Calculated properties

Calculations on MgZrN<sub>2</sub> (magnesium zirconium nitride) (space group R-3m) with r2SCAN meta-GGA yield a V/N of 11.4 Å^3/atom.